Simulation summary

H/AlN(0001), with the reaction site excluded from the H coverage, reaction H2(g) + C2H5* → H* + C2H6(g) (exchange with a surface group; the molecule's H atom bonds to the surface group's C atom, and the rest of the molecule stays on the surface) at a surface Al atom, H-covered to 0.75 monolayer, next to an H-covered Al, 1.00 nm² periodic surface cell / r²SCAN+rVV10 (remark: the saddle covers only part of the step) / zero-point correction to the activation barrier (from the adsorbed state) 0.01 eV / zero-point correction to the transition-state energy (relative to the separated reactants) 0.11 eV
amorphous sp²-bonded BN, reaction B-N + HF → B-F + H-N of one molecule with one B-N bond, at one 1.42 Å bond picked as typical, with the attacked B bonded to 3 N, and the leaving N to 3 B at angles of 102° and 115° to the bond / r²SCAN+rVV10 (remark: this method missed its lab check on reaction energies; the glass is a bond-switching model; the molecule splits at another bond first; the attacked bond doesn't fully break) / reaction energy (from the free gas and the empty glass, negative if favourable) -0.84 eV
hydroxylated monoclinic ZrO<sub>2</sub> (-111) surface with a bridging OH density of 4.5 nm⁻², (cyclopentadienyl)tris(dimethylamido)hafnium adsorbed, A = 1.33 nm² per cell / r²SCAN+rVV10 (remark: not checked against measurements; a lower, reacted state exists; includes a rearrangement of the surface) / molecular adsorption energy (negative if bound) -1.36 eV
the aqueous cleavage of the Si-N bond of Si(NH2)3-NHSiH3 (a cluster model of silicon nitride) by HF with H3O⁺, 3 further explicit waters, etchant at 1 mol/L, its parts already together, associative path / r²SCAN-D4/SMD//B3LYP-D4 (remark: this method missed its lab check) / Gibbs energy of the third intermediate relative to the separated reactants (adduct, 25 °C) -159.7 kJ/mol / Gibbs energy of the fourth intermediate relative to the separated reactants (adduct, 25 °C) -119.9 kJ/mol / Gibbs energy of the fifth transition state relative to the separated reactants (H transfer, 25 °C) -116.4 kJ/mol / Gibbs energy of the fifth intermediate relative to the separated reactants (adduct, 25 °C) -120.4 kJ/mol / Gibbs energy of the sixth transition state relative to the separated reactants (Si-N breaks, 25 °C) -103.1 kJ/mol / Gibbs energy of the product complex relative to the separated reactants (25 °C) -195.9 kJ/mol